Simulation summary

1. HfTa4Fe [C2/m]: rMS-RPBEl net magnetic moment μ 0.05 μ_B/atom
2. orthorhombic Hf2 O8 Ti1 V1 [#25], pressure: 4.5 GPa: SCAN net magnetic moment μ 0.08 μ_B/atom
3. monoclinic I4 Mg1 V1 [#12], moments aligned in the same direction: PBEsol+SOC net magnetic moment μ 0.50 μ_B/atom
4. orthorhombic Ag1 Co1 Ru1 V1 [#47]: PBEsol+SOC (remark: doubtful) net magnetic moment μ 0.20 μ_B/atom